Task: estimate the HSE result for VCoSi [R$\bar{3}$m].
Answer: E$_{f}$ -0.04 eV per atom

Task: estimate the LAK result for V$_{3}$Ag [Pm$\bar{3}$m] (remark: doubtful: it includes the strain energy of another functional's geometry).
Answer: E$_{f}$ 0.50 eV per atom

Task: estimate the DFT-LDA result for SrSn$_{2}$Se$_{3}$ [Immm] (remark: doubtful: it includes the strain energy of another functional's geometry).
Answer: E$_{f}$ -0.95 eV per atom

Q: What does HSE give for Ni$_{2}$FeTaO$_{6}$ [R3] (remark: doubtful: it includes the strain energy of another functional's geometry)?
A: The E$_{f}$ is -2.06 eV per atom.

Q: What does MACE-MPA-0 (machine-learned potential) give for Sr$_{2}$Au$_{2}$Bi [P4/mbm]?
A: The E$_{f}$ is -0.77 eV per atom.

Q: What does rev-vdW-DF2 give for LiSbO2 [P21/m]?
A: The E$_{f}$ is -1.73 eV per atom.

Task: estimate the DFT-LDA result for CrNiGe [P6$_{3}$/mmc] (remark: not the ground state; doubtful: it includes the strain energy of another functional's geometry).
Answer: E$_{f}$ -0.14 eV per atom

Task: estimate the vdW-DF result for ScZnIn$_{2}$ [P4/mmm] (remark: doubtful: it includes the strain energy of another functional's geometry).
Answer: E$_{f}$ -0.23 eV per atom

Q: What does PET-OMAD-S (machine-learned potential) give for Cu4B4TeSSe6 [P1]?
A: The E$_{f}$ is -0.13 eV per atom.

Q: What does mBEEF give for PtAuSe2 [P2/m] (remark: doubtful: it includes the strain energy of another functional's geometry)?
A: The E$_{f}$ is -0.17 eV per atom.

Task: estimate the r²SCAN result for Ti$_{5}$Ga [Cmmm] (remark: doubtful: it includes the strain energy of another functional's geometry).
Answer: E$_{f}$ -0.20 eV per atom

Q: What does GGA-PBEsol give for Rb2Au2HfTe4 [C2/m]?
A: The E$_{f}$ is -0.64 eV per atom.